{"compound": "gaseous W(CO)4(thf)⁻", "system": "anion of: tetracarbonyl(tetrahydrofuran)tungsten", "method": "ωB97M-V//ωB97X-D3(BJ)", "ground-state spin multiplicity (2S + 1)": 2}
{"compound": "gaseous MoCl3(NCMe)⁻", "system": "rearranged, anion of: (acetonitrile)trichloromolybdenum", "method": "ωB97M-V//ωB97X-D3(BJ)", "ground-state spin multiplicity (2S + 1)": 3}
{"compound": "gaseous W(CO)5(py)⁻", "system": "anion of: pentacarbonyl(pyridine)tungsten", "method": "ωB97M-V//ωB97X-D3(BJ)", "ground-state spin multiplicity (2S + 1)": 2}
{"compound": "gaseous Ni(OH)(dmap)⁻", "system": "anion of: (1-dimethylamino-2-propoxo)(hydroxo)nickel", "method": "ωB97M-V//ωB97X-D3(BJ)", "ground-state spin multiplicity (2S + 1)": 2}